Computed values

AsClGaLi (I212121), (010)-plane biaxial strain: -2%
functional: DFT-PBEsol
E_strain: 2.711 meV per atom
avg. in-plane stress (+ = tension): -0.959 GPa

BiLuO3 (bismuth lutetium oxide) (P3m1)
functional: MACE-MPA-0 (machine-learned potential)
remark: without LO-TO splitting
highest optical phonon frequency at Γ: 455 cm-1